{"formula": "C1 Si5", "sg": "P2/m, #10", "case": "V(C)⁰, 24-atom cell, C-rich", "xc": "DFT-PBEsol", "defect formation energy [eV]": -0.13}
{"formula": "γ-TiAl", "sg": "P4/mmm", "case": "Ag substituting for Al, 1 in 16", "xc": "DFT-r2SCAN", "lattice parameter along the a axis [Å]": 2.807, "lattice parameter c [Å]": 4.083, "mean dopant-site bond length (CN = 12) [Å]": 2.861, "change in cell volume per atom [%]": 0.225}
{"formula": "Ag1 Ga1 S1 Te1", "sg": "Cc, #9", "case": "(010)-oriented surface, 8.4 Å film", "xc": "mBEEF", "electron affinity χ [eV]": 4.04}
{"formula": "Al5 Co1 Ir4", "sg": "P4/mmm, #123", "xc": "HSE12s", "D(E) averaged from about 0.2 eV below to about 0.2 eV above EF [states/eV per atom]": 0.125, "spin polarization around the Fermi energy [%]": 15.81, "largest local magnetic moment (spin contribution) [μB]": 1.527}
{"formula": "ordered ZnS0.625Se0.375", "sg": "R3m, #160", "case": "V(Zn)⁰ (site 8 of 8), 48-atom cell, from the pure elements", "xc": "DFT-PBEsol", "defect formation energy [eV]": 3.77}
{"formula": "Pt3 S2 Se6 V1", "case": "Rh(Pt) (site 3 of 3) in a sheet, 11.1% Rh", "xc": "r²SCAN+rVV10", "net magnetic moment of the simulation cell (spin only) [μB]": 2.002, "largest local magnetic moment (spin contribution) [μB]": 1.094}
{"formula": "Cl2 Cs2 F4 Pt1", "sg": "I4/mmm, #139", "xc": "DFT-r2SCAN", "atomic volume [Å³ per atom]": 22.8}
{"formula": "ordered In0.2Ga0.8As0.2Sb0.8", "sg": "R3m, #160", "xc": "DFT-PBEsol", "E_form [eV/atom]": -0.11}
{"formula": "Fe8Co7Ni", "sg": "I4/mmm", "case": "neutral Co vacancy (site 2 of 4), 32-atom cell", "xc": "DFT-r2SCAN", "average outward relaxation of the first-neighbor shell around the defect [Å]": -0.079, "largest displacement of a host atom [Å]": 0.087}
{"formula": "Pt5Cu7", "sg": "Cmmm", "xc": "DFT-r2SCAN", "E_form [eV/atom]": -0.11}
{"formula": "Al5 Co1", "sg": "P-3m1, #164", "case": "(11-20)-oriented surface, 8.4 Å film", "xc": "DFT-PBEsol", "remark": "doubtful", "D(E) averaged from about 0.2 eV below to about 0.2 eV above EF [states/eV per atom]": 0.576}
{"formula": "Hf2ZrS4Te2", "sg": "C2/m", "case": "sheet, 2 layers", "xc": "rVV10", "D(E) averaged from about 0.2 eV below to about 0.2 eV above EF [states/eV per atom]": 0.154}